{"formula": "CsCrI3", "sg": "P63/mmc", "xc": "DFT-PBEsol", "magnetic moment per atom [Bohr magnetons per atom]": 0.80}
{"formula": "V₂S₃Te", "sg": "Imm2, orthorhombic", "case": "on the lattice of Mo2S3Te", "xc": "r2SCAN+rVV10", "magnetic moment per atom [Bohr magnetons per atom]": 0.33}
{"formula": "Li2GdIn", "sg": "Fm-3m", "xc": "SCAN", "magnetic moment per atom [Bohr magnetons per atom]": 1.79}
{"formula": "GaCr₂As", "sg": "P2₁, monoclinic", "case": "+2.25% shear strain between [100] and [010]", "xc": "DFT-PBEsol", "magnetic moment per atom [Bohr magnetons per atom]": 0.27}
{"formula": "CuAg₃Co₂", "sg": "P2/m, monoclinic", "case": "at 4.5 GPa", "xc": "WC", "magnetic moment per atom [Bohr magnetons per atom]": 0.55}
{"formula": "Ga₂MnSe₄", "sg": "I4̄2m, tetragonal", "case": "-2.4% biaxial strain in the (001) plane", "xc": "DFT-PBE", "magnetic moment per atom [Bohr magnetons per atom]": 0.00}
{"formula": "CaFe3V4O12", "sg": "C2/m", "xc": "DFT-r2SCAN", "magnetic moment per atom [Bohr magnetons per atom]": 0.21}
{"formula": "PtVTe₄", "sg": "P2/m, monoclinic", "case": "+2% biaxial strain in the (001) plane, other dimensions held", "xc": "DFT (LDA)", "magnetic moment per atom [Bohr magnetons per atom]": 0.26}
{"formula": "Pb₂CoMnLa₂", "sg": "P4̄m2, tetragonal", "xc": "WC", "magnetic moment per atom [Bohr magnetons per atom]": 0.78}
{"formula": "CoMnSr₂O₆", "sg": "P4/mmm, tetragonal", "case": "-2.4% biaxial strain in the (100) plane", "xc": "DFT (LDA)", "magnetic moment per atom [Bohr magnetons per atom]": 0.44}
{"formula": "FeNi", "sg": "P6̄m2, hexagonal", "xc": "LAK", "magnetic moment per atom [Bohr magnetons per atom]": 1.76, "expt.": "Fe0.5Ni0.5 (alloy, Fm-3m): saturation moment per atom 1.56 μB (single crystal, 300 K, disordered, volume magnetization)"}
{"formula": "Co₂FeMn", "sg": "P4/mmm, tetragonal", "xc": "DFT-PBEsol", "magnetic moment per atom [Bohr magnetons per atom]": 2.21}